Simulation summary

compound  space group  case  theory  remark  result
amorphous-phase Ga2O3  -  O atom (neighbours Ga at 1.89 Å (which has 4 O), Ga at 1.91 Å (4 O), Ga at 2.01 Å (5 O); 1.68 Å from the defect) at an O vacancy (charge +2; the missing O was bonded to 3 Ga; nearest metals Ga at 1.6 Å, Ga at 2.0 Å, Ga at 2.1 Å, Ga at 3.6 Å and Ga at 3.6 Å), 1 eV broadening, energy scale calibrated to ZnO's measured peak  r²SCAN with a full core hole  such values missed their lab check; a learned potential made the glass; includes a lasting rearrangement of the glass  O K-edge XANES onset energy at σ = 0.25 Mb 532.52 eV; absorption-weighted mean photon energy ⟨E⟩ at the O K edge from 528 to 548 eV 538.40 eV; O K-edge XANES peak energy (peak 1 of 2) 534.1 eV; energy position of oxygen K-edge XANES peak 2 of 2 540.9 eV
free-standing (100) film of 6 cation layers cut from body-centred tetragonal (P42/mnm) GaN  -  indexed on a 5.5 × 5.5 × 3.2 Å cell, 2×1 cell, with 4 H2O taken up on each face per 35 Å² cell  one-shot HSE06 on r²SCAN+rVV10 orbitals and geometries  this method missed its lab check; sensitive to the arrangement of H; the k-mesh can miss a band edge  mean bulk-based ionization potential (IP) of the top and bottom surfaces 4.96 eV
Si(001)-(2×1):H at −3.0% in-plane strain  -  neutral S atom on Si's site, 2.22 nm² cell  r²SCAN+rVV10  this method missed its lab check; a carrier lies partly on the slab's underside; includes a rearrangement of the surface; the dopant has lost some of that site's bonds  segregation energy from the ninth atomic layer to the fourth atomic layer (between the dimer rows), negative if favorable -0.09 eV
hafnia (HfO2)  Pca21  diffusion of oxygen-site sulfur via oxygen vacancies, path: the lowest for long-range travel along one line, charge 0  DFT (PBEsol)  a rival form or path lies close; not checked against measurements  lowest principal value of the migration dipole tensor, P_saddle − ⟨P_ground⟩ with the ground state averaged over its orientations (positive when it dilates the lattice) -2.1 eV; middle principal value of the elastic dipole difference between the transition state and the orientational average of the ground state, positive for expansion 14.6 eV; maximum eigenvalue of the elastic dipole difference P_saddle − ⟨Pgs⟩, with ⟨ ⟩ the average over orientations (positive = expansive) 19.9 eV
wurtzite AlN  P63mc  Ca on Al's site next to interstitial H, net spin 1 μB at charge -1 and 0 μB at charge -2  HISS  one charge is never the lowest (negative U); the pair isn't bound at some charges; this method missed its lab check  (1-/2-) double acceptor level above the valence band 3.21 eV; (1-/2-) double acceptor level below the conduction band 3.41 eV
MgO  Fm-3m  Na on Mg's site next to Ti on Mg's site, charge -1, spin 1, about C2v symmetry, nucleus: O with 6 Mg at 2.08 to 2.13 Å, 4.72 Å from the atom with the most spin, mean of 4 alike  r²SCAN on HSE06 geometries  in a test radical the isotropic part was over 25% off the all-electron value  isotropic ¹⁷O hyperfine constant A_iso -0.39 MHz; axial component of the ¹⁷O hyperfine tensor, (A∥ − A_iso)/2 -0.13 MHz
low-density amorphous InGaZnO4 (4.75 g/cm³)  -  In atom (bonded to 5 O; 3.77 Å from the defect) at interstitial H (charge -1; as a hydroxyl; nearest metals Zn at 2.6 Å, Zn at 2.7 Å, In at 3.0 Å, Ga at 3.5 Å and In at 3.8 Å)  LAK on r²SCAN geometries  such values missed their lab check, which had only other elements; a learned potential made the glass; the structure isn't a minimum in HSE06; metals trap two of the electrons, and in HSE06 such forms are almost never as stable as charge +1; includes a lasting rearrangement of the glass  QCC C_Q for In-115 253 MHz
vacuum-separated HfO2 (111) slab containing 6 cation planes and constructed from the non-centrosymmetric orthorhombic structure (space group Pca2_1)  -  polar axis c, 1×2 cell, with 2 × (OH⁻ added on the positive face and H⁺ added on the negative face), doped with 2 La for Hf and 1 O vacancy per 90 Å² cell, dopants in the outermost cation layer at the polarization's negative face  one-shot HSE06 on r²SCAN+rVV10 orbitals and geometries  not checked against measurements; includes a lasting rearrangement of the host; sensitive to the arrangement of H; the k-mesh can miss a band edge  surface ionization energy at the positive end of the polarization 7.26 eV; ionization energy of the negative polar surface 6.29 eV; electron affinity of the positive polar surface 1.88 eV; electron affinity of the negative polar surface 0.92 eV; calculated band gap (counting any surface states) 5.38 eV
single Ru adatom at a B step (with a triangular microfacet) of Ru(0001), with Ni in every third edge site  -  -  transition-state theory on PBEsol  the same calculation in r2SCAN+rVV10 missed its lab check on barriers; functionals disagree on its spin; the added element's arrangement is assumed  hopping rate per path for step descent at 25 °C 9.5 s⁻¹; hopping rate per path for step descent at 100 °C 1900 s⁻¹; hopping rate per path for step descent at 250 °C 800000 s⁻¹; hopping rate per path for step descent at 400 °C 2.3e+07 s⁻¹
cleavage of CH3NC(CH2)N* into CH3NC(CH)N* and H* on the Al/Cu-terminated (101) surface of θ-phase CuAl2  -  -  harmonic transition-state theory on rev-vdW-DF2  this method missed its lab check on barriers  log10 k_fwd (s⁻¹) at 200 °C 3.7; log10 k_fwd (s⁻¹) at 300 °C 5.4; log10 k_fwd (s⁻¹) at 400 °C 6.6; log10 of the reverse rate coefficient in s⁻¹ per surface site at 300 °C, for unit coverages of the reacting species 3.4
diamond cubic silicon  -  Au_Si-Bi_Si associate, charge +1, spin 3/2, about C3v symmetry, nucleus: Si with 4 Si at 2.34 to 2.36 Å, 6.4 Å from the atom with the most spin, mean of 3 alike  r²SCAN on HSE06 geometries  the ground state is unsure  Voronoi spin population of the atom 0.028 electrons
SiO2(101) (α-cristobalite, 4.9 single silanols/nm²)  -  band of the O-H stretch of weakly hydrogen-bonded OH bonded to Si (the higher in wavenumber of 2 such; 2 modes per cell) at the reacting site before the step O-H* + RuCp2 → O-Ru(C5H5)* + CpH, 1.6 nm² cell  r²SCAN+rVV10  -  average interatomic distance in the bonds that stretch 0.964 Å; longitudinal interatomic force constant (Cartesian IFC) of the bond 48.9 eV/Å²; hydrogen-bonded H···O separation 2.55 Å
4H-SiC  P63mc  Si on C's site next to interstitial O, 4H polytype, charge 0, on the C site with 4 Si at 1.89 Å  r2SCAN meta-GGA  such values missed their lab check; the frozen core may make Si's shifts 10 to 20% too large  initial-state chemical shift of the silicon 2p binding energy for one atom 0.8 Å from the centre of the defect, referenced to the perfect lattice -2.12 eV; initial-state chemical shift of the silicon 2p binding energy for one atom 2.1 Å from the centre of the defect, referenced to the perfect lattice -0.63 eV; initial-state chemical shift of the silicon 2p binding energy for one atom 2.2 Å from the centre of the defect, referenced to the perfect lattice -0.06 eV; initial-state chemical shift of the silicon 2p binding energy for one atom 2.4 Å from the centre of the defect, referenced to the perfect lattice -0.69 eV; initial-state chemical shift of the silicon 2p binding energy for one atom 2.6 Å from the centre of the defect, referenced to the perfect lattice -0.49 eV; initial-state chemical shift of the silicon 2p binding energy for one atom 2.7 Å from the centre of the defect, referenced to the perfect lattice 0.33 eV
indium nitride (InN)  P63mc  wurtzite structure, in tension along [0001], other stresses relaxed  RPBE  -  true stress in tension at 14.2% strain 18.2 GPa; true stress in tension at 15% strain 18.1 GPa; true stress in tension at 15.6% strain 17.9 GPa; true stress in tension at 16.2% strain 17.6 GPa; true stress in tension at 17.5% strain 16.2 GPa
niobium phosphide (NbP)  I41md  free-standing (100) slab, 0.67 nm thick,, 4 atomic layers, with 2.6 F atoms/nm² adsorbed in an ordered layer on the top face, 300 K, current along [001]  r2SCAN meta-GGA  not checked against measurements  width-normalized ballistic conductance 2.14 G₀/nm; Sharvin conductance per unit area 0.248 ×10¹⁵ S/m²; (G_bal/A)/(G_bal/A)_bulk 9.80; conductivity relative to bulk at the same constant relaxation time 8.43; G_bal/G_bal,clean along the same crystal direction 0.898
reaction Ni(Me-amd)2(g) → Ni(s) + CH3NC(CH3)NCH2(g) + CH3CHNCH3(g) + HCN(g) + H2(g)  -  Me-amd: N,N'-dimethylacetamidinate  CCSD(T) with measured sublimation enthalpies  -  enthalpy of reaction at 298 K 2.02 eV